Computed values

r2SCAN-D4//ωB97X-D3(BJ) predicts that the WClBr2 + Br⁺ + 2e⁻ channel in the electron ionization of gas-phase WClBr3 (remark: not checked against measurements) has a thermochemical threshold energy at 0 K of 15.28 eV.
PBE0-D3(BJ)//ωB97X-D3(BJ) predicts that the gas-phase dissociative ionization e⁻ + Sb(OEt)2 → Sb(OEt) + OEt⁺ (rearranged) + 2 e⁻ (remark: not checked against measurements) has a thermochemical threshold energy at 0 K of 9.08 eV.
CCSD(T)//ωB97X-D3(BJ) gives the gas-phase dissociative ionization e⁻ + RuMeCl → RuCl⁺ + CH3 + 2 e⁻ (remark: not checked against measurements; a ground state's spin is unsure) a thermochemical threshold energy at 0 K of 10.46 eV.
B2GP-PLYP-D3(BJ)//ωB97X-D3(BJ) predicts that the gas-phase dissociative ionization e⁻ + Hhfac → hfac + H⁺ + 2 e⁻ (parent molecule: hexafluoroacetylacetone (enol), hfac: the neutral radical of the hexafluoroacetylacetonato ligand) (remark: this method's mean absolute error is over its lab check's limit) has a thermochemical threshold energy at 0 K of 17.83 eV.
ωB97M-V//ωB97X-D3(BJ) gives the gas-phase dissociative electron attachment e⁻ + BH2(SiH3) → BH2 + SiH3⁻ (remark: not checked against measurements) a thermochemical threshold energy at 0 K of 2.27 eV.
PBE0-D3(BJ)//ωB97X-D3(BJ) gives the gas-phase dissociative electron attachment e⁻ + PtCl(CO)2 → PtCl(CO)⁻ + CO (remark: not checked against measurements) a thermochemical threshold energy at 0 K of -2.34 eV.
ωB97M-V//ωB97X-D3(BJ) predicts that the gas-phase dissociative electron attachment e⁻ + Mg(NEt2)(OH) → Mg(OH) + NEt2⁻ (remark: not checked against measurements) has a thermochemical threshold energy at 0 K of 2.38 eV.
PBE0-D3(BJ)//ωB97X-D3(BJ) predicts that the gas-phase ion-pair formation e⁻ + HNSi → SiN⁺ + H⁻ + e⁻ (parent molecule: iminosilylene) (remark: not checked against measurements) has a thermochemical threshold energy at 0 K of 14.67 eV.
PBE0-D3(BJ)//ωB97X-D3(BJ) gives the polar dissociation of an isolated VO(OH)3 molecule to VO(OH)2⁺ and OH⁻ by electron impact (remark: not checked against measurements) a thermochemical threshold energy at 0 K of 11.20 eV.
ωB97M-V//ωB97X-D3(BJ) gives the gas-phase dissociative electron attachment e⁻ + Ti(vinyl)4 → Ti(vinyl)3 + C2H3⁻ (remark: not checked against measurements) a thermochemical threshold energy at 0 K of 1.81 eV.
CCSD(T)//ωB97X-D3(BJ) predicts that the gas-phase ion-pair formation e⁻ + SiCpMe → SiMe⁺ + Cp⁻ + e⁻ (remark: not checked against measurements) has a thermochemical threshold energy at 0 K of 8.22 eV.
PBE0-D3(BJ)//ωB97X-D3(BJ) gives dissociative electron attachment to gas-phase GaFCl yielding GaCl⁻ + F (remark: not checked against measurements) a thermochemical threshold energy at 0 K of 2.78 eV.
CCSD(T)//ωB97X-D3(BJ) gives neutral loss of OH on electron ionization of gaseous Sb(OH)3 (products: Sb(OH)2⁺ + OH + 2 e⁻) (remark: not checked against measurements) a thermochemical threshold energy at 0 K of 11.29 eV.
B2GP-PLYP-D3(BJ)//ωB97X-D3(BJ) gives non-resonant production of the Si⁺/Cl⁻ ion pair by electron impact on gaseous SiCl (remark: not checked against measurements) a thermochemical threshold energy at 0 K of 8.82 eV.
B2GP-PLYP-D3(BJ)//ωB97X-D3(BJ) predicts that the reaction BClI(g) + e⁻ → BI⁺(g) + Cl(g) + 2e⁻ (remark: not checked against measurements) has a thermochemical threshold energy at 0 K of 12.83 eV.
B2GP-PLYP-D3(BJ)//ωB97X-D3(BJ) gives the gas-phase dissociative ionization e⁻ + GeHEt2 → GeHEt + C2H5⁺ + 2 e⁻ (remark: not checked against measurements) a thermochemical threshold energy at 0 K of 10.06 eV.
B2GP-PLYP-D3(BJ)//ωB97X-D3(BJ) gives the gas-phase dissociative ionization e⁻ + FeCp(SiH3)(CO)2 → Fe(SiH3)(CO)2 + Cp⁺ + 2 e⁻ (remark: not checked against measurements; the double hybrid and the other functionals disagree; a ground state's spin is unsure) a thermochemical threshold energy at 0 K of 13.41 eV.
PBE0-D3(BJ)//ωB97X-D3(BJ) gives the F⁻ + CH2F⁺ ion-pair channel of gas-phase CH2F2 under electron impact (remark: not checked against measurements) a thermochemical threshold energy at 0 K of 10.91 eV.
r2SCAN-D4//ωB97X-D3(BJ) predicts that dissociative electron attachment to gas-phase (CF3)2CHOH yielding (CF3)2COH⁻ + H (parent molecule: hexafluoroisopropanol) (remark: not checked against measurements) has a thermochemical threshold energy at 0 K of 1.92 eV.
r2SCAN-D4//ωB97X-D3(BJ) gives the gas-phase dissociative ionization e⁻ + Hf(MeCp)2Me(OMe) → Hf(MeCp)Me(OMe)⁺ + MeCp + 2 e⁻ (remark: not checked against measurements) a thermochemical threshold energy at 0 K of 9.60 eV.
CCSD(T)//ωB97X-D3(BJ) predicts that the NBr2 + Br⁺ + 2e⁻ channel in the electron ionization of gas-phase NBr3 (remark: not checked against measurements) has a thermochemical threshold energy at 0 K of 12.85 eV.
ωB97M-V//ωB97X-D3(BJ) predicts that dissociative electron attachment to gas-phase GeCl(OH) producing GeCl⁻ and OH (remark: not checked against measurements) has a thermochemical threshold energy at 0 K of 3.22 eV.
ωB97M-V//ωB97X-D3(BJ) predicts that the gas-phase dissociative electron attachment e⁻ + SiMe2(NHtBu) → SiMe2 + NHtBu⁻ (remark: not checked against measurements) has a thermochemical threshold energy at 0 K of 2.32 eV.
CCSD(T)//ωB97X-D3(BJ) predicts that the gas-phase dissociative ionization e⁻ + AlF3(SMe2) → AlF2(SMe2) + F⁺ + 2 e⁻ (remark: not checked against measurements) has a thermochemical threshold energy at 0 K of 24.41 eV.
r2SCAN-D4//ωB97X-D3(BJ) predicts that the reaction BaCl2(g) + e⁻ → BaCl⁺(g) + Cl(g) + 2e⁻ (remark: not checked against measurements) has a thermochemical threshold energy at 0 K of 9.94 eV.
PBE0-D3(BJ)//ωB97X-D3(BJ) predicts that the gas-phase dissociative electron attachment e⁻ + SiBr(NMe2)2 → Si(NMe2)2 + Br⁻ (remark: not checked against measurements) has a thermochemical threshold energy at 0 K of -0.85 eV.
B2GP-PLYP-D3(BJ)//ωB97X-D3(BJ) gives the gas-phase dissociative ionization e⁻ + (SiMe2OMe)2O → CH3Si(O)(CH3)OSi(CH3)2OCH3 + CH3⁺ + 2 e⁻ (parent molecule: 1,3-dimethoxytetramethyldisiloxane) (remark: not checked against measurements) a thermochemical threshold energy at 0 K of 13.72 eV.
ωB97M-V//ωB97X-D3(BJ) predicts that the SiF3 + I⁺ + 2e⁻ channel in the electron ionization of gas-phase SiF3I (remark: not checked against measurements) has a thermochemical threshold energy at 0 K of 13.71 eV.
PBE0-D3(BJ)//ωB97X-D3(BJ) gives the gas-phase dissociative ionization e⁻ + Te(tBu)F → TeF + tBu⁺ + 2 e⁻ (remark: not checked against measurements) a thermochemical threshold energy at 0 K of 8.78 eV.
r2SCAN-D4//ωB97X-D3(BJ) gives the gas-phase dissociative electron attachment e⁻ + Y(OMe)3 → Y(OMe)2 + OCH3⁻ (remark: not checked against measurements) a thermochemical threshold energy at 0 K of 3.10 eV.
CCSD(T)//ωB97X-D3(BJ) predicts that the gas-phase ion-pair formation e⁻ + nPrCHO → nPr⁺ (rearranged) + HCO⁻ + e⁻ (parent molecule: butanal) (remark: not checked against measurements) has a thermochemical threshold energy at 0 K of 10.50 eV.
ωB97M-V//ωB97X-D3(BJ) predicts that the gas-phase ion-pair formation e⁻ + WOCl4(NCMe) → WOCl4⁻ + MeCN⁺ + e⁻ (NCMe: acetonitrile) (remark: not checked against measurements) has a thermochemical threshold energy at 0 K of 8.72 eV.